Calculated properties

PET-MAD-S 1.6 (machine-learned potential) predicts that the (100) V₂Al₅ surface in P4/mbm, no. 127 (9.0-Å-thick slab) has a surface energy of 2.17 J/m².

DFT-LDA predicts that the (11-20) Ga₂AlPAs₂ surface in P3m1, no. 156 (5.9-Å-thick slab) (remark: doubtful: it includes the strain energy of another functional's geometry) has a surface energy of 0.94 J/m².

DFT (PBEsol) predicts that the (001) surface of Ta in Pm-3n (3.3 Å film) has a surface energy of 3.02 J/m². Measurements on Ta (Im-3m) find a mean surface energy of 2.5 J/m² (at the melting point).

DFT (PBEsol) predicts that the (100) surface of SnPtTe4 in C2/m (16.4 Å film) has a surface energy of 0.13 J/m².